Calculations on TaMo2N3 [R32] with HSE yield a formation energy of -0.60 eV per atom.
With N12, we obtain for Tl2RuCl2Br4 [C2/m] (remark: doubtful: it includes the strain energy of another functional's geometry) a formation energy of -0.59 eV per atom.
With PET-OMat-S (machine-learned potential), we obtain for Ti3GaC [Pm-3m] a formation energy of -0.65 eV per atom.
With GGA-PBEsol, we obtain for Nb2Ru3IrCo2 [Pmm2] a formation energy of -0.24 eV per atom.